Calculated properties

Task: estimate the DFT (r2SCAN) result for Sn$_3$Sb$_5$ (R$\bar{3}$m).
Answer: density 6.69 g/cm³, energy above competing phases 38 meV/atom, cohesive energy 2.79 eV/atom and states at Fermi level 0.26 per eV per atom

Task: estimate the DD-r²SCANH with spin-orbit coupling result for In$_3$AsSe$_3$ (Pmm2).
Answer: calculated band gap 1.20 eV

Q: What does r²SCAN+rVV10 give for K$_3$Nb$_3$O$_6$(BO$_3$)$_2$ (P$\bar{6}$2m)?
A: The net magnetic moment is 0.00 μB/atom.

Q: What does DFT (r2SCAN) give for LiCu9Zn7Al2 (R3m)?
A: The density is 7.60 g/cm³ and the energy above competing phases is 25 meV/atom.

Q: What does r²SCAN+rVV10 give for LiPb$_2$InS$_4$ (C2/m)?
A: The density is 6.10 g/cm³ and the cohesive energy is 3.69 eV/atom.

Q: What does DFT (r2SCAN) give for YbCdPb (P6$_3$mc)?
A: The volume is 27.1 Å³/atom.

Q: What does DFT (r2SCAN) give for Sm3Ga5SnO14 (P3)?
A: The volume is 12.7 Å³/atom.

Task: estimate the DFT (r2SCAN) result for BaSn$_2$O$_5$ (Cmmm).
Answer: mean electron effective mass 0.22 m_e

Task: estimate the r²SCAN+D4 result for ZnGaSe$_2$ (P3m1).
Answer: mean electron mass within the layers 0.15 mₑ

Q: What does DFT (r2SCAN) give for Li$_3$Sn (P3m1)?
A: The formation energy is -0.42 eV/atom.

Q: What does r²SCAN+rVV10 give for SrCa$_2$MgSi$_2$ (Pmc2$_1$)?
A: The mean electron effective mass is 0.47 m_e.

Task: estimate the r²SCAN with independent particles and HSE06's gap, at long wavelengths result for CaAc$_2$HfS$_6$ (P2$_1$/c).
Answer: long-wave birefringence by independent particles 0.043 and long-wave refractive index by independent particles 2.43